Computed values

| compound | symmetry | system | theory | remark | result |
|---|---|---|---|---|---|
| InP(100)-(2×2), ending in P dimers with one H each | - | surface P atom (bonded to P and 2 In; level with the surface's top heavy atom; one of 4 alike) | r2SCAN on r2SCAN+rVV10 geometries | - | ground-state q_Bader(P) -0.49 e; P Bader charge (core-hole state, incl. hole charge) -0.66 e |
| Si | Fd-3m | cleavage through a sheet of P on Si sites in the (100) plane, 1.69 P per nm² or 1 per 4 primitive cells of the plane, neutral cell, cut between atomic planes 1.36 Å apart, with P in the crystal before cleaving | r²SCAN | - | Bader charge on P -1.47 e; nearest P–Si separation 2.346 Å; elongation along the sheet normal -0.08 Å |
| wurtzite GaN | P63mc | P on N's site next to interstitial Ga, charge +3, atom: P with 5 Ga at 2.24 to 2.42 Å, part of the defect | r²SCAN | - | P Bader charge q (ground state) -1.06 e |
| Si2N2O | Cmc21, orthorhombic | P–C complex (PSi–CN), charge 0, atom: P with 1 O at 1.60 Å, 1 C at 1.65 Å and 2 N at 1.67 to 1.68 Å, part of the defect | r²SCAN | - | P Bader charge q (ground state) 3.34 e |
| phosphorus interstitial in amorphous Ta2N | - | relaxed from the largest voids, mean over sites | r²SCAN | a learned potential made the glass | QTAIM charge of P at the saddle point of the hop with the smallest migration barrier -1.42 e; volume assigned to phosphorus by Bader partitioning at the transition state of the lowest-activation-energy hop 18.5 Å³; m_P at the transition state (TS) of the lowest-barrier hop 0.0 Bohr magnetons; closest-atom distance from P at the transition state of the lowest-barrier diffusion hop 2.35 Å |
| Ru | P63/mmc | P migration by the interstitial mechanism, at the highest saddle for diffusion along [001], P next to 3 Ru | r²SCAN | - | Bader charge on P 0.60 e; Bader atomic volume of phosphorus 8.9 Å³ |
| bare, unpassivated (10-10) AlN | - | P atom (bonded to 3 H, and to Al of the surface) of intact adsorbed PH3, coverage 1.08 per nm² | r2SCAN on r2SCAN+rVV10 geometries | - | ground-state q_Bader(P) 1.34 e; P Bader charge (core-hole state, incl. hole charge) 0.13 e; adsorbate's uptake of Bader electrons in response to core ionisation (overstates the charge transfer) 0.27 |
| CuAl2 | I4/mcm, tetragonal | P in an interstitial position (P_i), another low site, P next to 5 Al and 2 Cu, host Al displaced off the lattice sites, 1.54 Å from the nearest ideal Al site | r²SCAN | - | Bader charge on P -2.16 e; Bader atomic volume of phosphorus 23.5 Å³ |
| Ge | Fd-3m, cubic | P on Ge's site at the intrinsic stacking fault on (111), charge +1 | r2SCAN (VASP) | - | Q_Bader(P), site nearest the fault plane -0.6 e; distance from P on the site closest to the fault plane to its nearest Ge neighbor 2.429 Å; off-center displacement of P at the site closest to the fault plane 0.01 Å; Q_Bader(P), far from the fault -0.6 e; shortest P–Ge bond length far from the fault 2.432 Å; P off-site displacement (far from the fault plane) 0.00 Å |
| amorphous Al2O3 with 7.2 OH per nm² | - | P atom (in Cl2P; bonded to 2 Cl, and to O of the surface) of reacted PCl3 (split into Cl2P (on O) and HCl (with H from the slab, with no bond to the surface)), coverage 0.90 per nm² | r2SCAN on r2SCAN+rVV10 geometries | one small patch, and a learned potential made the glass; the surface is metastable, as it has a lower form; other products may be lower | ground-state q_Bader(P) 1.80 e; P Bader charge (core-hole state, incl. hole charge) 1.58 e; adsorbate's uptake of Bader electrons in response to core ionisation (overstates the charge transfer) 0.40 |
| hydroxyl-covered monoclinic ZrO2(-111) with a bridging OH density of 4.5 × 10¹⁴ cm⁻² | - | P atom (in C4H10O3P; bonded to 3 O and C) of reacted BuPO3H2 (split into C4H10O3P (on Zr) and H (on O)), coverage 0.75 per nm² | r2SCAN on r2SCAN+rVV10 geometries | other products may be lower | ground-state q_Bader(P) 3.48 e; P Bader charge (core-hole state, incl. hole charge) 2.78 e; adsorbate's uptake of Bader electrons in response to core ionisation (overstates the charge transfer) 0.18 |
| zinc-blende GaP | - | P on the Ga site (PGa), charge 0, atom: P with 3 Ga at 2.32 Å, 2.2 Å from the defect | r²SCAN | - | P Bader charge q (ground state) -0.76 e; shift in the QTAIM atomic charge of P from its value in the defect-free crystal 0.04 e |